DFT results

MACE-MPA-0 (machine-learned potential) run on FeNi2 [#47], (110) surface, 4.0-Å-thick slab finished: surface energy = 1.83 J/m2
PET-OMat-S (machine-learned potential) run on Heusler LuCu2In, (110) surface, 9.3-Å-thick slab finished: surface energy = 1.16 J/m2
PBEsol run on Al3As2Sb [#156], (11-20) surface, 8.3-Å-thick slab finished: surface energy = 0.67 J/m2
PET-OMat-S (machine-learned potential) run on CsRbCl2 [#123], (110) surface, 6.7-Å-thick slab finished: surface energy = 0.09 J/m2
RPBE run on CrFe2 [P-3m1], (10-10) surface, 13.7 Å film (remark: doubtful: it includes the strain energy of another functional's geometry) finished: surface energy = 2.58 J/m2
LDA run on B2 HfRu, (110) surface, 11.3-Å-thick slab (remark: doubtful: it includes the strain energy of another functional's geometry) finished: surface energy = 2.66 J/m2
PET-OMat-S (machine-learned potential) run on CrPtTe2 [#164], (11-20) surface, 6.2-Å-thick slab finished: surface energy = 0.39 J/m2
SevenNet-0 (machine-learned potential) run on tetragonal gamma-lithium metaaluminate, (001) surface, 6.3-Å-thick slab finished: surface energy = 1.53 J/m2
PET-OMat-S (machine-learned potential) run on TaVN [P4/nmm], (100) surface, 7.7 Å film finished: surface energy = 2.76 J/m2
PBEsol run on In2PSb [#160], (11-20) surface, 8.9-Å-thick slab finished: surface energy = 0.47 J/m2
PET-OMAD-S (machine-learned potential) run on mohite (dicopper tin trisulfide), (010) surface, 5.8-Å-thick slab finished: surface energy = 0.45 J/m2
PBEsol run on ScAlO3 [R3c], (11-20) surface, 10.1 Å film finished: surface energy = 1.61 J/m2
LAK run on NaCl-type strontium monoselenide, (110) surface, 13.2-Å-thick slab (remark: doubtful: it includes the strain energy of another functional's geometry) finished: surface energy = 0.83 J/m2
revTPSS run on hexagonal trisodium antimonide, (0001) surface, 14.2-Å-thick slab (remark: doubtful: it includes the strain energy of another functional's geometry) finished: surface energy = 0.27 J/m2
r2SCAN+SOC run on YLuSe2F2 [#166], (11-20) surface, 4.0-Å-thick slab (remark: doubtful: it includes the strain energy of another functional's geometry) finished: surface energy = 0.51 J/m2
r²SCAN run on GaAl3O6 [R-3], (11-20) surface, 4.9 Å film finished: surface energy = 1.64 J/m2
r2SCAN+rVV10 run on cotunnite-type lead difluoride, (001) surface, 15.3-Å-thick slab (remark: doubtful: it includes the strain energy of another functional's geometry) finished: surface energy = 0.40 J/m2
PBE run on diaspore (HAlO2) [Pnma], (110) surface, 5.5 Å film (remark: doubtful: the cells may differ in a second way, such as a distortion that only some of them made, so their differences needn't come from the stated change) finished: surface energy = 0.99 J/m2; vs measured: HAlO2 (boehmite, Cmcm): mean surface energy = 0.5 J/m²
rigid-ion Morse (force field) run on MgZnO2 [#156], (11-20) surface, 4.9-Å-thick slab finished: surface energy = 1.27 J/m2
PBE run on Ge2N2O [#36], (010) surface, 8.7-Å-thick slab (remark: doubtful: it includes the strain energy of another functional's geometry) finished: surface energy = 1.43 J/m2
PBEsol run on tetragonal lanthanum orthoniobate, (001) surface, 11.5-Å-thick slab finished: surface energy = 0.73 J/m2
PBE run on Co2NiSi6 [#139], (100) surface, 7.5-Å-thick slab (remark: doubtful: it includes the strain energy of another functional's geometry) finished: surface energy = 1.55 J/m2
PBEsol run on WMo2 [#65], (010) surface, 13.3-Å-thick slab finished: surface energy = 3.34 J/m2
CHGNet 0.3.0 (machine-learned potential) run on HfZrO4 (hafnium zirconate) [#59], (010) surface, 7.1-Å-thick slab finished: surface energy = 0.73 J/m2